Computed values

When Al3BP4 [No. 8] is calculated with r²SCAN, the crystal density is 2.462 g cm⁻³, the mean NN distance is 2.185 Å, the a-axis lattice constant is 13.79 Å, the unit-cell edge length b is 3.683 Å, the c lattice constant is 6.448 Å and the interaxial angle β in the conventional cell is 117.3 °.
We ran PET-OMat-S+D3(BJ) (machine-learned potential) on In4AlSb5 [I-4m2] (+2.25% shear strain between [110] and [001]) and found that its energy relative to the unstrained structure is 1.456 meV per atom and its shear stress component is 0.601 GPa.
We ran GGA-PBEsol on F3GeK [No. 11] and found that its G_Hill is 8.00 GPa, its E_Hill is 20.14 GPa, its isotropic Poisson ratio (VRH) is 0.259, its aggregate compressional wave velocity V_P is 2.824 km s⁻¹, its polycrystalline transverse sound velocity is 1.611 km s⁻¹ and its θ_D from the mean sound velocity is 202.7 K.
We ran HSEsol+SOC on CaO6PbSrZr [No. 146] and found that its calculated VBM–CBM gap is 3.90 eV.
We ran r2SCAN+rVV10 on C3Cr2Ta2 [No. 12] (under biaxial strain of +1% in the (010) plane) and found that its atomic volume is 10.9 A^3/atom.
When Al5AsInSb5 [No. 156] (under biaxial strain of -1.5% in the (11-20) plane) is calculated with PET-MAD-S 1.6 (machine-learned potential) (remark: without LO-TO splitting), the highest optical phonon frequency at Γ is 362 cm⁻¹.
We ran r²SCAN on GaSbSn [No. 164] (uniaxially strained by +3% along [1-100], zero transverse strain) and found that its average DOS within approximately ±0.2 eV of the Fermi level is 0.025 states/eV per atom, its energy relative to the unstrained structure is 7.204 meV per atom and its uniaxial normal stress (compression negative) is 2.376 GPa.
We ran LDA (VWN) on Ir2Ru [No. 164] and found that its average DOS within approximately ±0.2 eV of the Fermi level is 0.909 states/eV per atom and its ⟨v_F⟩ is 6.433 10⁵ m/s.
We ran OFR2 on BeTe4Zn3 [No. 121] (under biaxial strain of +1% in the (001) plane) and found that its energy relative to the unstrained structure is 0.869 meV per atom and its half-trace of the in-plane stress tensor (compression negative) is 0.762 GPa.
We ran PET-OMAD-S (machine-learned potential) on Mg2Pd2Sc [No. 12] ([001] axis strained uniaxially by +1.6%) and found that its atomic volume is 17.3 A^3/atom.
When ReSn4 [I4/mmm] is calculated with r²SCAN, the average DOS within approximately ±0.4 eV of the Fermi level is 0.425 states/eV per atom, the G_Hill is 44.11 GPa, the E_Hill is 112.0 GPa, the highest Γ-point phonon frequency of the simulation cell is 192.5 cm⁻¹, the isotropic Poisson ratio (VRH) is 0.270 and the aggregate compressional wave velocity V_P is 3.990 km s⁻¹.
When Au2CdSeSiTe3 [No. 8] (keeping the Ag2CdSiSeTe3 lattice) is calculated with r²SCAN, the mean NN distance is 2.560 Å and the ⟨d⟩ from the Au site to its 4 NNs is 2.731 Å.
When Co5Hf [No. 65] is calculated with LDA (remark: doubtful: it includes the strain energy of another functional's geometry), the formation energy is -0.13 eV/atom.
When As3ScSe6 [No. 160] is calculated with HSE06+D3(BJ), the calculated lowest direct bandgap is 0.958 eV.
When GaInSe2 [No. 160] is calculated with HSE06+D3(BJ), the lowest zone-center optical phonon frequency (negative if imaginary) is 22.38 cm⁻¹.
When Mg2S4Zr [No. 12] is calculated with r²SCAN, the hole eff. mass (directional harmonic avg.) is 0.483 m_0 and the highest Γ-point phonon frequency of the simulation cell is 384.9 cm⁻¹.
When Rb4H4TeS3 [Cm] is calculated with MS1, the calculated VBM–CBM gap is 1.79 eV.
We ran MS2 on IrMo2Rh [No. 123] and found that its average DOS within approximately ±0.2 eV of the Fermi level is 0.518 states/eV per atom and its ⟨v_F⟩ is 6.946 10⁵ m/s.
When CuGaIrPd [No. 216] (under 2.5 GPa) is calculated with HSE, the average DOS within approximately ±0.2 eV of the Fermi level is 0.254 states/eV per atom and the ⟨v_F⟩ is 7.555 10⁵ m/s.
When AlPd2Ta [No. 123] is calculated with GGA-PBEsol, the elastic tensor component C13 is 175.0 GPa, the elastic tensor component C33 is 259.9 GPa, the elastic tensor component C44 is 121.6 GPa, the isotropic Poisson ratio (VRH) is 0.328, the aggregate compressional wave velocity V_P is 5.102 km s⁻¹ and the polycrystalline transverse sound velocity is 2.583 km s⁻¹.
We ran r2SCAN+D4 on BaO6Se2Sr [No. 148] and found that its static dielectric constant κ is 10.3.
We ran HSE on Mo5Sc [No. 123] and found that its average DOS within approximately ±0.4 eV of the Fermi level is 0.647 states/eV per atom.
When Br4C6O6Ru2 [No. 12] is calculated with r2SCAN+rVV10, the calculated lowest direct bandgap is 2.604 eV.
When SrYScTe4 [P2/m] is calculated with GGA-PBEsol, the atomic volume is 34.6 A^3/atom.
We ran r²SCAN on Ga2Ru [No. 70] and found that its longest Ru–neighbour distance in the first coordination sphere is 2.741 Å.
We ran optB86b-vdW on TaPd5 [P2/m] and found that its average DOS within approximately ±0.4 eV of the Fermi level is 0.535 states/eV per atom.
When Mg3STe2 [No. 164] is calculated with PET-OMAD-S (machine-learned potential) (remark: without LO-TO splitting), the highest optical phonon frequency at Γ is 287 cm⁻¹.
When Sc2PtPd [P4/mmm] is calculated with LDA, the average DOS within approximately ±0.2 eV of the Fermi level is 0.629 states/eV per atom and the ⟨v_F⟩ is 6.134 10⁵ m/s.
When AuB2Ti2 [No. 65] is calculated with PET-OMAD-S (machine-learned potential), the G_Hill is 104.5 GPa, the E_Hill is 264.4 GPa, the isotropic Poisson ratio (VRH) is 0.265, the aggregate compressional wave velocity V_P is 5.997 km s⁻¹, the polycrystalline transverse sound velocity is 3.393 km s⁻¹ and the θ_D from the mean sound velocity is 497.8 K.
We ran TASK on MgO4Sn3 [No. 25] and found that its electron band mass is 0.42 m_0.
We ran r²SCAN on Mg2HgZnTe4 [I-42m] and found that its crystal density is 5.222 g cm⁻³, its mean NN distance is 2.716 Å, its a-axis lattice constant is 6.413 Å, its c lattice constant is 12.76 Å and its average distance between Te and its 4 nearest neighbours is 2.774 Å.
We ran r²SCAN on C2TaZr [No. 59] (keeping the TaNbC2 lattice) and found that its mean NN distance is 2.203 Å and its ⟨d⟩ from the Zr site to its 6 NNs is 2.267 Å.